DFT results

Task: estimate the r2SCAN result for a Zn atom (bonded to 4 O; 3.89 Å from the defect) (the lower in coupling of 2 such) at an O vacancy holding one H (charge -1; as H on metal; the missing O was bonded to 1 In and 3 Zn; nearest metals Ga at 1.5 Å, In at 1.8 Å, Zn at 2.5 Å, Zn at 2.6 Å and Zn at 3.3 Å) in amorphous oxide with a metal composition of In:Ga:Zn = 1:1:4 (remark: such values missed their lab check; a learned potential made the glass; metals trap two of the electrons, and in HSE06 such forms are almost never as stable as charge +1).
Answer: QCC C_Q for Zn-67 -22.7 MHz and asymmetry parameter η of the electric field gradient tensor 0.83

Q: What does RPBE//rev-vdW-DF2 give for the reaction SiH3CH3* → SiH2CH3* + H* on Si-terminated tetragonal MoSi2(112) precovered with 14.5 F per nm² (1.24 nm² cell) (remark: the layer has a lower arrangement that the search missed; the surface itself rearranges; the layer rearranges into a higher form than its reference, and a lower one may exist; may include a further rebuilding of the surface; it binds differently on the clean surface)?
A: The difference in gas-referenced transition-state energy between the covered and clean surfaces (covered − clean) is 0.98 eV.